Simulation summary

| Compound | Space group | System | Theory | Remark | Result |
|---|---|---|---|---|---|
| Al8Ti | No. 139 | - | PBEsol | - | lowest optical-branch frequency at the BZ center (negative for an imaginary mode) 131.0 cm⁻¹ |
| CI3F | No. 62 | at 4.5 GPa | rVV10 | - | cell volume per atom 25.7 Å3/atom |
| BaSrMnSbO6 | F-43m | - | SevenNet-0 (machine-learned potential) | without LO-TO splitting | highest Γ-point phonon frequency 602 cm⁻¹ |
| AlNb4Ti5 | No. 123 | - | r2SCAN | - | cell volume per atom 17.2 Å3/atom |
| CaNbVO6 | P1 | - | HLE17 | - | median of the energy distribution of optical transitions 5.740 eV |
| KVCl6 | F-43m | +2% uniaxial strain along [111] | PBEsol | - | cell volume per atom 27.7 Å3/atom |
| AuTl5O2Se | No. 123 | - | SCAN+rVV10 | - | DOS near E_F (about ±0.2 eV) 0.214 states/eV per atom |
| PbBaTeO6 | No. 149 | - | PBEsol | - | static relative permittivity 11.5 |
| RbKCdO2 | I4mm | - | PBEsol | - | electron effective mass 0.66 m_0 |
| AuRbSe | No. 63 | (001) plane strained biaxially by +2% | PBEsol | - | static relative permittivity 8.6 |
| BiAgCa | No. 194 | - | r2SCAN | - | E_f -0.61 eV atom⁻¹ |
| Ti5Zr2C3N4 | No. 160 | - | PET-OMat-S (machine-learned potential) | - | incompressibility 249 GPa |
| C10H15N3O8 | No. 1 | - | rVV10 | - | calculated E_g^dir 4.144 eV |
| Sc6Co2Ru3 | Immm | - | PBEsol | - | cell volume per atom 16.7 Å3/atom |
| Ti4MoGeSi2 | Imm2 | -1.2% biaxial strain in the (001) plane | OFR2 | - | DOS near E_F (about ±0.2 eV) 0.627 states/eV per atom |
| Ni5Au2Rh4 | No. 2 | - | MACE-MPA-0 (machine-learned potential) | - | cell volume per atom 13.5 Å3/atom |